Computed values

AlTiN (R3m, No. 160) was studied in r²SCAN (remark: the magnetic order is undecided), where its maximum magnetic moment on an individual atom equals 0.15 μB, its net magnetization equals 0.05 T, its abs(P(E<sub>F</sub>)) equals 10 % and its energy of the lowest non-ferromagnetic order relative to the ferromagnetic state equals -1 meV per magnetic atom. Within r²SCAN, Fe<sub>5</sub>N (Pbam, No. 55) is found to have a maximum magnetic moment on an individual atom of 3.06 μB, a net magnetization of 2.38 T, an abs(P(E<sub>F</sub>)) of 61 % and an energy of the lowest non-ferromagnetic order relative to the ferromagnetic state of 47 meV per magnetic atom. Mg<sub>11</sub>CoMo<sub>12</sub>O<sub>48</sub> (C2, No. 5) was studied in r2SCAN+U (remark: the magnetic order is undecided), where its maximum magnetic moment on an individual atom equals 2.50 μB, its net magnetization equals 0.01 T and its energy of the lowest non-ferromagnetic order relative to the ferromagnetic state equals 0.0 meV per magnetic atom. Within r²SCAN, CuAl<sub>3</sub>O<sub>6</sub> (Pc, No. 7) is found to have a maximum magnetic moment on an individual atom of 0.95 μB, a net magnetization of 0.00 T and an energy of the lowest non-ferromagnetic order relative to the ferromagnetic state of -44 meV per magnetic atom. NaSrNbVO<sub>6</sub> (I4<sub>1</sub>22, No. 98) was studied in r²SCAN, where its maximum magnetic moment on an individual atom equals 0.98 μB, its net magnetization equals 0.10 T, its abs(P(E<sub>F</sub>)) equals 100 % and its energy of the lowest non-ferromagnetic order relative to the ferromagnetic state equals 6 meV per magnetic atom. Within r²SCAN, Mn<sub>3</sub>P<sub>2</sub> (P-3m1, No. 164) is found to have a maximum magnetic moment on an individual atom of 4.12 μB, a net magnetization of 0.00 T, an abs(P(E<sub>F</sub>)) of 0.00 % and an energy of the lowest non-ferromagnetic order relative to the ferromagnetic state of -267 meV per magnetic atom. In2MoO5 (P1) was studied in r2SCAN+U, where its maximum magnetic moment on an individual atom equals 1.69 μB and its net magnetization equals 0.23 T. MnRuCu<sub>3</sub>As (P2<sub>1</sub>/m, No. 11) was studied in r²SCAN, where its maximum magnetic moment on an individual atom equals 3.95 μB, its net magnetization equals 0.00 T, its abs(P(E<sub>F</sub>)) equals 0.00 % and its energy of the lowest non-ferromagnetic order relative to the ferromagnetic state equals -6 meV per magnetic atom. Within r2SCAN+rVV10, MgScCl<sub>4</sub> (P3m1, No. 156) (remark: the magnetic order is undecided) is found to have a maximum magnetic moment on an individual atom of 0.52 μB, a net magnetization of 0.09 T and an energy of the lowest non-ferromagnetic order relative to the ferromagnetic state of 0.0 meV per magnetic atom. Within r²SCAN, MnZr<sub>3</sub>N<sub>5</sub> (P2<sub>1</sub>/m, No. 11) is found to have a maximum magnetic moment on an individual atom of 3.30 μB, a net magnetization of 0.00 T and an energy of the lowest non-ferromagnetic order relative to the ferromagnetic state of -57 meV per magnetic atom. Cu<sub>3</sub>NiO<sub>4</sub> (Pmma, No. 51) was studied in r2SCAN+U, where its maximum magnetic moment on an individual atom equals 1.65 μB, its net magnetization equals 0.00 T and its energy of the lowest non-ferromagnetic order relative to the ferromagnetic state equals -99 meV per magnetic atom. Within r²SCAN, Mn<sub>8</sub>Co<sub>16</sub>Si<sub>7</sub>B (Fm-3m, No. 225) is found to have a maximum magnetic moment on an individual atom of 3.09 μB, a net magnetization of 1.33 T, an abs(P(E<sub>F</sub>)) of 100 % and an energy of the lowest non-ferromagnetic order relative to the ferromagnetic state of 92 meV per magnetic atom.